Calculated properties

* HfO2 with an amorphous structure, reaction Hf-O + H2 → Hf-H + H-O of one molecule with one Hf-O bond, one scissile bond of 2.35 Å selected for a low-lying transition state, with 6 O around the target Hf and 3 Hf around the leaving O, whose other bonds are at 101° and 139° to it: PBE0-D3(BJ) on r2SCAN+rVV10 geometries (remark: not checked against measurements; a learned potential made the glass; the search is unsure in glasses with a metal) energy of the pre-reaction complex relative to the gas-phase molecule and the bare glass 0.40 eV
* gas-phase protolysis Ru(EtCp)(dmpd) + N2H4 → Ru(NH2NH)(dmpd) + EtCpH, EtCpH: 1-ethylcyclopentadiene, dmpd: 2,4-dimethylpentadienyl: transition-state theory with Eckart tunneling on ωB97M-V//ωB97X-D3(BJ) (remark: this method missed its lab check on rates; part of the path wasn't followed, so the barrier may be higher) common logarithm of the high-pressure limiting rate coefficient in cm³ molecule⁻¹ s⁻¹ at 100 °C -38.4, common logarithm of the high-pressure limiting rate coefficient in cm³ molecule⁻¹ s⁻¹ at 200 °C -33.5, common logarithm of the high-pressure limiting rate coefficient in cm³ molecule⁻¹ s⁻¹ at 300 °C -30.3, common logarithm of the high-pressure limiting rate coefficient in cm³ molecule⁻¹ s⁻¹ at 400 °C -28.0
* NO adsorbed on Si-terminated ZrSi2(021) (axes c < a < b): detailed balance with unit sticking on r2SCAN+rVV10//rev-vdW-DF2 (remark: the same calculation in rev-vdW-DF2 missed its lab check on binding energies; the surface itself rearranges) log10 k_des (s⁻¹) at 200 °C -13.2, log10 k_des (s⁻¹) at 300 °C -8.0, log10 k_des (s⁻¹) at 400 °C -4.3
* reaction Ru(Me-amd)2(CO)2* + H* → Ru(Me-amd)(CO)2* + HMe-amd* on Ru/Si-terminated CsCl-type RuSi(110), HMe-amd: N,N'-dimethylacetamidine, Me-amd: N,N'-dimethylacetamidinate: rev-vdW-DF2 (remark: this method puts whole depositions too far uphill) energy of reaction with all species adsorbed separately -2.64 eV
* second transition state in the aqueous cleavage of the Si-C bond of Si(OSiH3)(OH)2-CH3 (a cluster model of a low-k organosilicate) by HF2⁻, 3 further explicit waters, etchant at 1 mol/L, associative path; at this point: Si-C breaks and H transfer: ωB97M-V/SMD//B3LYP-D4 WBI of the Si–C bond to the leaving group 0.42, IAO charge on the central Si atom 1.88 e, leaving C atom charge (IAO) -0.88 e
* diamond cubic Si (space group Fd-3m), tin-gallium pair (Sn_Si–Ga_Si), charge 0, spin 1/2, about C3v symmetry, nucleus: Si with 3 Si at 2.34 to 2.36 Å and 1 Ga at 2.36 Å, 3.94 Å from the atom with the most spin, mean of 3 alike: r2SCAN on HSE06 geometries (remark: probably depends on the cell's size; the isotropic part lacks core polarization) Si-29 contact hyperfine constant -3.17 MHz, silicon-29 dipolar hyperfine coupling constant (A∥ − A_iso)/2 -2.90 MHz
* amorphous TiO2 with 4.1 OH per nm², tetrakis(dimethylamido)hafnium adsorbed on a full inhibitor layer of (dimethylamino)trimethylsilane (bound by SiMe3(NMe2) + H* → SiC3H9* + C2H7N; 3.4 per nm²), less one molecule per cell,, 1.46 nm² cell: rev-vdW-DF2//r2SCAN+rVV10 (remark: not checked against measurements; one patch of a glass that a learned potential made) molecular adsorption energy, E(surface + molecule) − E(surface) − E(molecule) -0.81 eV
* the aqueous cleavage of the Sn-O bond of Sn(OH)3-OSn(OH)3 (a cluster model of SnO2) by HF, 1 further explicit water, etchant at 1 mol/L, a path on which the metal first binds the new group: ωB97M-V/SMD//B3LYP-D4 (remark: this method missed its lab check; includes the metal's uptake of water; the metal may hold too few waters; forms with a further bridge, which can be much lower, were left out) G(reactant complex) − G(separated reactants) at 25 °C -6.0 kJ/mol, relative Gibbs energy of TS1 (Sn-F bond forming and H transfer, 25 °C, separated reactants taken as zero) -1.8 kJ/mol, relative Gibbs energy ΔG of the intermediate (bond uncleaved, incoming non-water group bound to the metal, 25 °C, separated reactants as zero) -61.6 kJ/mol, Gibbs free energy of TS2 (Sn–O bond cleavage) relative to the separated reactants at 25 °C -7.4 kJ/mol, Gibbs free energy of the product complex relative to the separated reactants at 25 °C -8.0 kJ/mol
* N on O's site in amorphous In-Ga-Zn oxide (In:Ga:Zn = 1:3:2), at an O site originally bonded to Ga at 1.84 Å, Zn at 1.88 Å, In at 2.22 Å: DD-PBE0 (remark: a learned potential made the glass; not checked against measurements, and a related check on crystals missed; one site in one model) reaction energy for filling the oxygen vacancy with ½N2 (charge state 0 → -1, Fermi level at the CBM, negative if favorable) -1.10 eV, reaction energy for filling the oxygen vacancy with ½N2 (charge state +2 → -1, Fermi level at the CBM, negative if favorable) -2.84 eV
* gas-phase dissociation Mo(NtBu)2Me2 → Mo(NtBu)Me2 + NtBu: B2GP-PLYP-D3(BJ)//ωB97X-D3(BJ) (remark: not checked against measurements; the double hybrid and the other functionals disagree) bond dissociation energy D_0 5.74 eV
* clean (0001) surface of ruthenium, C atom (in C8H10ORu; bonded to 3 H and C) of reacted RuCpEt(CO)2 (split into C8H10ORu (on Ru) and CO (on Ru)), 0.99 nm⁻² coverage: PBEsol ΔSCF on r2SCAN+rVV10 geometries (remark: not checked against measurements; other products may be lower) core-level C 1s binding-energy shift (relative to C bonded to 3 H and C in gaseous RuCpEt(CO)2, after adding the adsorbate-free surface's work function) -0.62 eV
* clean AlN(11-20) slab, neutral P atom on N's site, slab area 1.07 nm² per cell: r2SCAN+rVV10 (remark: its k-points omit Γ, so the gap may be too wide) highest occupied level of the slab (with P in the top atomic layer, relative to vacuum) -6.13 eV, lowest unoccupied level of the slab (with P in the top atomic layer, relative to vacuum) -2.27 eV, highest occupied level of the slab (with P in the second atomic layer, relative to vacuum) -5.50 eV, lowest unoccupied level of the slab (with P in the second atomic layer, relative to vacuum) -2.14 eV
* the gas-phase ion-pair formation e⁻ + HfMe(NMe2)2 → HfMe(NMe2)⁺ + NMe2⁻ + e⁻: B2GP-PLYP-D3(BJ)//ωB97X-D3(BJ) (remark: not checked against measurements) thermochemical onset at 0 K 9.50 eV
* decomposition CH3CH2CH2* → CH3CHCH2* + H* over Al-terminated γ-TiAl(110): optB88-vdW//rev-vdW-DF2 (remark: the same calculation in rev-vdW-DF2 missed its lab check) transition-state energy relative to the adsorbed reactant 0.95 eV
* SiH3OC(CH3)(CHC(CH3)(O)) on the Ni/Si termination of NiSi(111): detailed balance with unit sticking on r2SCAN+rVV10//rev-vdW-DF2 (remark: the same calculation in rev-vdW-DF2 missed its lab check on binding energies; a lower, chelated state may have been missed) log10 k_des (s⁻¹) at 200 °C -5.7, log10 k_des (s⁻¹) at 300 °C -1.4, log10 k_des (s⁻¹) at 400 °C 1.6
* monoclinic HfO2(001) film with TaN(001) top and bottom electrodes, O on N's site (in the electrode's outer plane; nearest its centre are O at 0.0 Å, Ta at 2.1 Å and Ta at 2.2 Å) in a stack: PBEsol on r2SCAN geometries (remark: atoms' shifts narrowly missed their lab check; one small model of the interface; the stack has a lower, rebuilt form) defect-induced initial-state Ta 4f core-level shift for one atom 2.1 Å from the defect center 0.29 eV, defect-induced initial-state Ta 4f core-level shift for one atom 2.2 Å from the defect center 0.08 eV, defect-induced initial-state Ta 4f core-level shift for one atom 2.3 Å from the defect center 0.13 eV, defect-induced initial-state Ta 4f core-level shift for one atom 2.4 Å from the defect center 0.03 eV, defect-induced initial-state Ta 4f core-level shift for one atom 2.5 Å from the defect center -0.06 eV, defect-induced initial-state O 1s core-level shift for one atom 2.8 Å from the defect center 0.07 eV
* electron-attachment-induced fragmentation of vapor-phase ReCl4 into ReCl3⁻ and neutral Cl: PBE0-D3(BJ)//ωB97X-D3(BJ) (remark: not checked against measurements; a ground state's spin is unsure) thermochemical onset at 0 K 0.91 eV
* porous OSG low-k dielectric (SiCOH) with Si:CH3 = 3:2 (represented by Si27C18O45H54), one H2 molecule, at the migration bottleneck of one glass model, centred 2.78 Å from the nearest atom before gas insertion, tightest contact 2.83 Å from guest H to host H: r2SCAN on r2SCAN+rVV10 geometries (remark: not checked against measurements; the glass is a bond-switching model; a lower path may be missing) permeation barrier (highest point on the lowest-barrier path through the glass, relative to the free gas) 0.00 eV, percolation barrier for diffusion through the glass, measured from the deepest site 0.03 eV
* reaction Mo((CH3)3CN)2Cl2* + Al* → Mo((CH3)3CN)2Cl* + AlCl* on Mo(110): rev-vdW-DF2 (remark: this method missed its lab check; the barrier may be far too high, as the path may not begin at the reactant's lowest pose; an earlier saddle may be higher) activation barrier from reactants adsorbed at infinite separation 0.55 eV
* PCl3 adsorbate on NH2/NH-terminated β-Si3N4(0001) (6.0 NH2 nm⁻², 6.0 NH nm⁻²), intact molecule, surface coverage 0.67 nm^-2: r2SCAN+rVV10 (remark: not checked against measurements) E_ads (negative for stable adsorption) -0.80 eV
* aqueous [Mo(NH3)(H2O)5]³⁺, octahedral, quartet: ωB97M-V/SMD//B3LYP-D4 with no outer waters IAO charge on Mo 1.58 e, intrinsic atomic orbital charge on the ammonia ligand 0.29 e, mean net charge per inner-sphere water molecule in the intrinsic atomic orbital basis 0.22 e, partial charge on the most positive H atom from intrinsic atomic orbital analysis 0.455 e, Mo spin population 2.92
* perovskite-type SrTiO3 in which lanthanum replaces 2 of the strontium atoms and scandium replaces 2 of the titanium atoms in 8 formula units, disorder modeled by one SQS, zero external stress, Cc space group, a ≤ b ≤ c in pseudocubic notation: PBEsol on r2SCAN+rVV10 geometries (remark: not checked against measurements) average BEC of Ti along a 6.34 e, average Ti Born charge Z* parallel to b 6.34 e, average c-axis Born charge of titanium 6.41 e, average BEC of Sc along a 4.74 e, average Sc Born charge Z* parallel to b 4.74 e, average c-axis Born charge of scandium 4.36 e
* bare Cu(111), reaction Ru(dmbd)(CO)3 → Ru(CO)3* + dmbd* (Ru(dmbd)(CO)3 = tricarbonyl(2,3-dimethylbutadiene)ruthenium) at a full inhibitor layer of pyridine (bound by pyridine → C5H4N* + ½ H2; 4.7 per nm²), 1.48 nm² cell: r2SCAN+rVV10 (remark: not checked against measurements; a surface atom is drawn up, over an unknown barrier; from a constrained structure, not a true saddle) transition-state energy relative to the separated reactants 3.18 eV, reaction barrier from the adsorbed state 3.70 eV
* diamond (C), substitutional tin atom (Sn_C): r2SCAN meta-GGA nearest-neighbour distance dNN of Sn (neighbour: C), charge 0 1.87 Å, tin displacement from the lattice site in the 0 charge state 0.01 Å